{"formula": "TiCo2Al2", "sg": "I4mm", "xc": "GGA-PBEsol", "D(E) averaged from about 0.4 eV below to about 0.4 eV above EF [states/eV per atom]": 0.759}
{"formula": "Nb2AsP", "sg": "Pc", "case": "(010) surface, 4.8 Å film", "xc": "GGA-PBEsol", "avg. NN distance rNN [angstrom]": 2.507, "film thickness t from the outermost nuclear positions [angstrom]": 4.029, "shortest interatomic distance [angstrom]": 2.432}
{"formula": "CdHgBr4", "case": "sheet", "xc": "GGA-PBE", "lattice parameter a [angstrom]": 4.095, "b-axis lattice constant [angstrom]": 7.113, "avg. NN distance rNN [angstrom]": 2.834, "thickness excluding van der Waals radii [angstrom]": 3.172, "average distance d_avg from Cd to the 6 nearest atoms [angstrom]": 2.828}
{"formula": "Li2NbBiO6", "sg": "R-3", "xc": "AM05", "remark": "doubtful: it includes the strain energy of another functional's geometry", "ΔHf [eV atom⁻¹]": -1.81}
{"formula": "Mg2STe", "sg": "Pmn21", "xc": "GGA-PBEsol", "εs": 8.1}
{"formula": "MnFe2Co4Ni5", "sg": "Pmmm", "case": "Cu substituting for Co (next to 4 Fe and 8 Ni), 12.5% Cu", "xc": "GGA-PBEsol", "D(E) averaged from about 0.4 eV below to about 0.4 eV above EF [states/eV per atom]": 1.040, "spin polarization P close to the Fermi level [%]": -17.02, "total magnetization of the cell [μ_B]": 30.63, "maximum atom-resolved spin moment [μ_B]": 2.709}
{"formula": "TiVO4", "sg": "Cmmm", "xc": "DFT-LDA", "D(E) averaged from about 0.2 eV below to about 0.2 eV above EF [states/eV per atom]": 0.477, "spin polarization P close to the Fermi level [%]": 81.17, "maximum atom-resolved spin moment [μ_B]": 0.674}
{"formula": "Hg3BiSbS2Cl8", "sg": "Cm", "xc": "r²SCAN0+D4", "computed VBM–CBM gap [eV]": 4.68}
{"formula": "WTi3C4", "sg": "R-3m", "xc": "GGA-PBEsol", "D(E) averaged from about 0.2 eV below to about 0.2 eV above EF [states/eV per atom]": 0.274}
{"formula": "CdSnF6", "sg": "R-3", "case": "neutral missing Sn atom, under +1.2% of biaxial strain in the (0001) plane, 32-atom cell", "xc": "HSE06@PBE", "computed ε(lowest unoccupied) − ε(highest occupied) [eV]": 3.494, "maximum atom-resolved spin moment [μ_B]": 0.734}
{"formula": "Cd3Zn3Se2Te4", "sg": "P3m1", "case": "neutral missing Se atom (next to 3 Cd and 1 Zn), 36-atom cell", "xc": "r²SCAN", "computed maximum gap around the Fermi energy [eV]": 0.829, "computed ε(lowest unoccupied) − ε(highest occupied) [eV]": 0.829}
{"formula": "Li4Zn4As3P", "sg": "P-43m", "xc": "PET-OMat-S (machine-learned potential)", "isotropic aggregate VS [km s⁻¹]": 3.371, "Debye temperature from elastic constants [K]": 428.9}
{"formula": "CdAl", "sg": "R-3m", "case": "(10-10) facet, 3.4 Å film", "xc": "GGA-PBE", "remark": "doubtful", "D(E) averaged from about 0.2 eV below to about 0.2 eV above EF [states/eV per atom]": 0.491}
{"formula": "CoPdSi2", "sg": "P21", "case": "(100) facet, 13.8 Å film", "xc": "r²SCAN", "remark": "doubtful: it includes the strain energy of another functional's geometry", "surface energy γ [J/m2]": 0.92}
{"formula": "YVO4 (yttrium vanadate)", "sg": "I41/amd", "case": "(100) facet, 10.7 Å film", "xc": "GGA-PBEsol", "electron affinity (EA) [eV]": 4.54}
{"formula": "NiCu2", "sg": "Immm", "case": "(010) surface, 8.8 Å film", "xc": "WC", "work function Φ [eV]": 4.63}